* uncovered Cu(111) compared with a SiOCH surrogate, methylated amorphous SiO2 carrying 2.8 Si-bound CH3 and 1.4 OH per nm², initial uptake of bis(cyclopentadienyl)dimethylhafnium with no inhibitor, precursor supplied at 10 Pa: transition-state theory on rev-vdW-DF2//r2SCAN+rVV10 (no better than guessing on published processes) (remark: this method missed its lab check on sticking probabilities; first steps on ideal surfaces, not a film's selectivity; one patch of a glass that a learned potential made; the limits are for a further step that takes 1 s or no time; the slab may have a lower form; this approach missed its lab check on selectivity; uptake on Cu(111) may be too high) lower limit of log_10[R_uptake(Cu(111))/R_uptake(SiOCH)] at 150 °C -8.4, lower limit of log_10[R_uptake(Cu(111))/R_uptake(SiOCH)] at 250 °C -6.8, lower limit of log_10[R_uptake(Cu(111))/R_uptake(SiOCH)] at 350 °C -5.5, upper end of the range of log10(rate on Cu(111) / rate on SiOCH) for uptake at 150 °C -2.7, upper end of the range of log10(rate on Cu(111) / rate on SiOCH) for uptake at 250 °C -2.0, upper end of the range of log10(rate on Cu(111) / rate on SiOCH) for uptake at 350 °C -1.5